Simulation summary

Task: estimate the PET-MAD-S 1.6 (machine-learned potential) result for Cu4Ag2Al9 (C2/m, monoclinic) (remark: without LO-TO splitting).
Answer: top zone-centre optical mode 339 cm-1

Q: What does PET-OMat-S (machine-learned potential) give for CsRbMgH4 (Cmcm, orthorhombic) (remark: without LO-TO splitting)?
A: The top zone-centre optical mode is 1144 cm-1.

Q: What does GGA-PBEsol give for Cd3HgSSe3 (Pm, monoclinic) (remark: without LO-TO splitting)?
A: The top zone-centre optical mode is 260 cm-1.

Task: estimate the SevenNet-0 (machine-learned potential) result for NbFeAs (P-62m) (remark: not the ground state; without LO-TO splitting).
Answer: top zone-centre optical mode 249 cm-1

Q: What does GGA-PBEsol give for ZrCoNi (Cmcm, orthorhombic) (remark: without LO-TO splitting)?
A: The top zone-centre optical mode is 288 cm-1.

Task: estimate the MACE-MPA-0 (machine-learned potential) result for CoNi3Mn2 (P3m1, trigonal) (remark: without LO-TO splitting).
Answer: top zone-centre optical mode 280 cm-1

Q: What does HSE06+D3(BJ) give for C7H10O5 (P21, monoclinic) (P = 1.5 GPa) (remark: without LO-TO splitting)?
A: The top zone-centre optical mode is 3367 cm-1.

Q: What does PET-OMat-S (machine-learned potential) give for Ti3Ni2Al (P4/mmm, tetragonal) (remark: without LO-TO splitting)?
A: The top zone-centre optical mode is 309 cm-1.

Q: What does MACE-MPA-0 (machine-learned potential) give for La6Bi3PSe2 (C2/m, monoclinic) (remark: without LO-TO splitting)?
A: The top zone-centre optical mode is 208 cm-1.

Q: What does SevenNet-l3i5 (machine-learned potential) give for RbCuScF6 (P312, trigonal) (remark: without LO-TO splitting)?
A: The top zone-centre optical mode is 448 cm-1.

Q: What does PET-OMat-S (machine-learned potential) give for PbGe3 (I-42d, tetragonal) (remark: without LO-TO splitting)?
A: The top zone-centre optical mode is 246 cm-1.

Task: estimate the PET-OMat-S+D3(BJ) (machine-learned potential) result for AlGaWO6 (P-31c, trigonal) (remark: without LO-TO splitting).
Answer: top zone-centre optical mode 804 cm-1